Calculated properties

According to HSE06, a vacancy on the P site near the interface of HfO2 and In-terminated InP (001) (8.0 Å deep in InP, measured from interface 1 (upper cation-terminated (001) face of InP against HfO2), 4 In neighbours) (remark: one site in one model; a metastable level; this method missed its lab check; includes rebonding) has a Franck–Condon (vertical) charge transition level, 0 → -1, above the InP valence band edge of 1.51 eV, an E(q = -1, geometry of q = 0) − E(q = -1, relaxed geometry) of 0.57 eV, a Franck–Condon (vertical) charge transition level, -1 → 0, above the InP valence band edge of 0.46 eV, an E(q = 0, geometry of q = -1) − E(q = 0, relaxed geometry) of 0.48 eV and a ΔQ (0/-1) of 12.6 amu^½ Å.
At the HSE06 level, an In vacancy near the interface of Al2O3 on In-terminated InP(001) (6.5 Å into the InP from interface 1, the upper cation-terminated (001) face of InP against Al2O3, at a site bonded to 4 P) (remark: one site in one model; a metastable level; the defect moves or rebonds away from this site; not converged with the cell's size; this method missed its lab check; includes rebonding) shows a Franck–Condon (vertical) charge transition level, +1 → 0, above the InP valence band edge of 1.75 eV, an E(q = 0, geometry of q = +1) − E(q = 0, relaxed geometry) of 0.44 eV, a Franck–Condon (vertical) charge transition level, 0 → +1, above the InP valence band edge of 0.89 eV, an E(q = +1, geometry of q = 0) − E(q = +1, relaxed geometry) of 0.42 eV and a ΔQ (+1/0) of 28.3 amu^½ Å.